Computed values

[r2SCAN] rutile GeO2 in P42/mnm, Ta substituting for Ge, 1 in 16: lattice constant a = 4.438 Å, lattice constant c = 2.905 Å, mean distance from the doped site to its 6 nearest neighbours = 1.983 Å, change in volume per atom = 2.499 %
[r2SCAN] IrO2 in P42/mnm, substitutional cadmium on the iridium site, 1/8 substitution: lattice constant a = 4.529 Å, lattice constant c = 3.196 Å, mean distance from the doped site to its 6 nearest neighbours = 2.142 Å, change in volume per atom = 2.971 %
[r2SCAN] Nb2Fe3Co in R-3m, Mn substituting for Co, 1 in 4: lattice constant a = 4.877 Å, lattice constant c = 11.91 Å, mean distance from the doped site to its 6 nearest neighbours = 2.456 Å, change in volume per atom = 0.059 %
[HSE06] CuV2F12, substitutional oxygen on the fluorine site (site 6 of 6) in a sheet, 8.33% O substitution: lattice constant a = 4.920 Å, lattice constant b = 5.324 Å, height between the outermost atoms = 6.966 Å, mean distance from the doped site to its nearest neighbour = 1.671 Å, change in area per atom = -8.171 %
[r2SCAN] Pt9Cu2In in P4/mmm: lattice constant a = 3.924 Å, lattice constant c = 11.73 Å
[r2SCAN] NiCuAl2 in P4/mmm: lattice constant a = 2.903 Å, lattice constant c = 5.822 Å, density = 5.965 g/cm³, mean distance to the nearest neighbour = 2.498 Å, shortest distance between two atoms = 2.479 Å
[r2SCAN] Ti2PtCuAl2 in P-6m2, substitutional manganese on the titanium site, 1/16 substitution (remark: doubtful: the cells may be in different spin or electronic states, so their differences needn't come from the stated change): lattice constant a = 4.326 Å, lattice constant c = 5.554 Å, mean distance from the doped site to its 14 nearest neighbours = 2.838 Å, change in volume per atom = 0.421 %
[r2SCAN] LaAuOS in Cmme, substitutional nitrogen on the oxygen site, 1/8 substitution: lattice constant a = 5.916 Å, lattice constant b = 5.813 Å, lattice constant c = 9.174 Å, mean distance from the doped site to its 4 nearest neighbours = 2.348 Å, change in volume per atom = 0.922 %